According to PBEsol, In at the Al position in CuGa₄Al (space group I4/mcm) (on 1 of 4 sublattice sites) has an energy of substitution of 0.4 eV. According to SevenNet-0 (machine-learned potential), neutral Sb on the Si site in Ni₉SiSb₂ (space group P4/mmm) (supercell size: 48 atoms, reference: pure elements) has a formation energy E_f of 1.2 eV. According to PET-OMAD-S (machine-learned potential), Ba₂TaAs₃ (space group Cmcm) (remark: doubtful: it relaxed to a cell whose proportions differ from the given one's by over 8%) has a cell volume per atom of 28 Å³/atom. At the rev-vdW-DF2 level, fluorite-type purple plague shows a density of states N(E) averaged over approximately EF ± 0.4 eV of 0.304 states/eV per atom. At the rev-vdW-DF2 level, the (11-20) surface of BaSbAs (space group P3m1) (7.2 Å film) shows a density of states N(E) averaged over approximately EF ± 0.2 eV of 0.475 states/eV per atom. According to r²SCAN, Hf at the Ti position (site 2 of 2) in Ti₃NiS₆ (space group P-31c) (on 1 of 12 sublattice sites) has an energy of substitution of -0.4 eV. According to HSE06+D3(BJ), HfTeSe₄ (space group P2/m) (remark: doubtful) has a hole eff. mass (directional harmonic avg.) of 0.162 m_e. According to r²SCAN, neutral interstitial O in La₆ZrO₁₂ (space group R-3) (simulation box of 38 atoms) has a density of states N(E) averaged over approximately EF ± 0.4 eV of 0.918 states/eV per atom. According to HSE06, TaPd₅Al₄ (101) (space group P4/mmm) (film thickness 8.7 Å) has a calculated energy band gap of 0.0 eV. According to PBEsol, a neutral Cu vacancy (9-fold site) in Hf3Cu4Si2 (space group P-62m) (27-atom cell) has a density of states N(E) averaged over approximately EF ± 0.4 eV of 0.379 states/eV per atom. According to r²SCAN, L12 TaCo₃ (space group Pm-3m) has a density of states N(E) averaged over approximately EF ± 0.4 eV of 0.832 states/eV per atom. At the PBEsol level, Al substituting for Ge in BaSrPtGe (space group R3m) (1 in 7) shows an energy of substitution of 0.4 eV.